Ge3Si6C (R3m), +2% biaxial strain in the (0001) plane; r²SCAN; volume 19.5 Å³/atom